low-density a-InGaZnO4 (ρ = 5.24 g/cm³), O atom (bonded to 2 Ga and 1 Zn; 3.15 Å from the defect) at an O vacancy (charge 0; the missing O was bonded to 2 Ga and 1 Zn; nearest metals Ga at 1.5 Å, Ga at 1.6 Å, Zn at 1.9 Å, Zn at 3.1 Å and Ga at 3.7 Å); LAK on r2SCAN geometries (remark: such values missed their lab check; a learned potential made the glass); quadrupole coupling C_Q of ¹⁷O 3.68 MHz